Within r2SCAN+rVV10, a shorted parallel-plate capacitor made of (0001)-oriented WZ AlN and (111)-oriented, vanadium-terminated VN electrodes (8 cation planes thick, rock-salt VN strained to fit the film, abrupt single-domain model, at the interface that the polarization points away from) (remark: not checked against measurements; the electrode is strained by up to 5.6%; an electrode reconstructed) is found to have a N_contacts/A for N(film)–V(electrode) of 24.0 per nm², a shortest contact distance between film N and electrode V atoms of 2.05 Å, an average contact length d_avg from nitrogen in the film to vanadium in the electrode of 2.28 Å, a N_contacts/A for Al(film)–V(electrode) of 29.2 per nm², a shortest contact distance between film Al and electrode V atoms of 2.62 Å and an average contact length d_avg from aluminum in the film to vanadium in the electrode of 2.91 Å.